At the PBEsol ΔSCF on r2SCAN+rVV10 geometries level, a surface Hf atom (bonded to 6 O and H; 1.4 Å below the adsorbate-free surface's top heavy atom; one of 3 alike) beside intact adsorbed Si2H6 on bare monoclinic HfO2(-111) (coverage 0.76 per nm²) (remark: its lab check passed, but had no case like this; its calibration, in a metal, may not carry over; at best metastable, as a reacted form is lower; less sure for a transition metal in a compound) shows an E_B(Hf 4f7/2) (adsorbate-free surface E_vac = 0, calibrated to one experimental line) of 21.23 eV.